DFT results

filled skutterudite LaFe4Sb12, B(i)^{0}, supercell size: 34 atoms by DFT-PBE => density of states within about 0.4 eV of the Fermi level 0.259 states/eV per atom, spin polarisation near the Fermi level 9.00 %
Ru2Si in Pnma, (001) surface, 7.4 Å film by optB86b-vdW => calculated band gap 0.00 eV
Ge2Sb2Te5 in Cm, Al substituting for Ge (site 2 of 2), 1 in 8 by DFT-r2SCAN (remark: doubtful: it includes the strain energy of another functional's geometry) => substitution energy -0.53 eV
Ga4AlAs5 in Cm, neutral As vacancy (site 3 of 5), 30-atom cell, from the pure elements by SevenNet-l3i5 (machine-learned potential) => formation energy 3.16 eV
ordered MoS0.25Te1.75 in P3m1, no. 156 by rev-vdW-DF2 => lattice constant a 3.486 Å, lattice constant c 27.71 Å
Ta3Ge4Si2(001) surface in C2, no. 5, 6.7 Å slab by optB86b-vdW => work function 4.46 eV
Al6Te3Se2S, sheet by LAK (remark: doubtful: it includes the strain energy of another functional's geometry) => energy of mixing from Al2TeSe and Al2TeS as such sheets -2.136 meV/atom
Ti2CN(010) surface in Pmmn, no. 59, 4.2 Å slab by DFT-PBEsol => surface energy 1.82 J/m2
rock-salt ZnO in Fm-3m, (001) surface, 6.4 Å film by PET-OMat-S (machine-learned potential) => surface energy 0.57 J/m2
NaNCO in R3m, no. 160, V(N)^{0}, 52-atom simulation cell, with respect to the elemental phases by DFT-PBE => formation energy 3.38 eV
NiAs-type VP in P63/mmc, (11-20) surface, 11.0 Å film by DFT-PBE => work function 4.49 eV
orthorhombic MgSiN2(010) surface in Pna21, no. 33, 16.2 Å slab by DFT-PBE => electron affinity 2.47 eV
TiSnSSe3 in Pm, Sc substituting for Ti, 12.5% Sc by DFT (LDA) (remark: doubtful) => density of states within about 0.4 eV of the Fermi level 0.334 states/eV per atom
ordered InGa0.5Al0.5O3 in P-6m2, no. 187, Al(In)^{0}, 30-atom simulation cell, with respect to the elemental phases by DFT-PBEsol => formation energy -2.91 eV
LaCl3, (0001) film, approximately 9 Å thick by DFT-PBE => ionization energy 7.21 eV
Rb2SnBr3Cl3 in Fmm2, no. 42, Cl(i)^{0}, supercell size: 36 atoms by DFT-PBE => net spin moment of the cell 1 μB, largest spin moment on one atom 0.419 μB
zinc-blende GeC in F-43m, no. 216 by DFT (LDA) => volume 11.6 Å³/atom
ZnS in P42/mnm, neutral H interstitial, 32-atom cell by DFT-PBEsol => largest shift of a host atom 0.732 Å
TaCu(11-20) surface in R-3m, no. 166, 8.3 Å slab by RPBE => work function 3.55 eV
Rb3Cr2Cl9 in P63/mmc, Ta substituting for Cr, 1 in 4 by DFT-r2SCAN => net spin moment of the cell 11 μB, largest spin moment on one atom 3.006 μB
Cd3CoSe4 in Amm2, no. 38 by PET-OMat-S (machine-learned potential) => formation energy -0.42 eV/atom
BaTi2As2O in P4/mmm, no. 123, Hf(Ti), 1 of 8 replaced by DFT-PBE (remark: doubtful: it includes the strain energy of another functional's geometry) => substitution energy 0.02 eV
Li4OI2, V(Li)^{0} (9-fold site) in a sheet, supercell size: 28 atoms by DFT-PBEsol => height between the outermost atoms 4.687 Å, largest shift of a host atom 0.150 Å
Ge3Si in P-4m2, Ga substituting for Ge (next to 4 Ge), 1 in 24 by DFT-r2SCAN => calculated widest gap near the Fermi level 0.320 eV, calculated gap between filled and empty levels 0.000 eV
CsK2ScV2O8 in P-3m1 by DFT-PBE => energy of mixing from Cs3ScV2O8 and K3ScV2O8 in the P-3m1 structure -20.22 meV/atom
Hf4ZrTi2IrSi8 in Pm, no. 6 by DFT-PBEsol => density of states within about 0.4 eV of the Fermi level 0.430 states/eV per atom
SiC in P63/mmc, (10-10) surface, 4.9 Å film by DFT (LDA) => surface energy 3.21 J/m2; vs expt.: SiC (hexagonal, P63mc): mean surface energy 3 J/m²
MgPb(001) surface in Pmma, no. 51, 21.4 Å slab by DFT-PBE => calculated band gap 0.00 eV
ordered Mg0.5Cd0.5Te in R3m, no. 160, Sb(Mg), in-plane biaxial strain of -2%, (0001) orientation (pseudocubic {111}), 1-in-7 substitution by PBEsol+D3 (remark: doubtful: it includes the strain energy of another functional's geometry) => substitution energy 3.40 eV
ZrSiC2(11-20) surface in R3m, no. 160, 4.9 Å slab by DFT-HSE06 => ionization energy 3.84 eV
B6N3SbP2 in P31m, no. 157 by DFT-PBE => density 4.097 g/cm³, mean distance to the nearest neighbour 1.735 Å, lattice constant a 5.193 Å, lattice constant c 5.043 Å, mean distance from P to its 4 nearest neighbours 1.905 Å, mean distance from Sb to its 4 nearest neighbours 2.121 Å
CaMnSi in P4/nmm, no. 129, V(Mn)^{0}, 24-atom simulation cell, with respect to the elemental phases by vdW-DF2 (remark: doubtful: it includes the strain energy of another functional's geometry) => formation energy 1.59 eV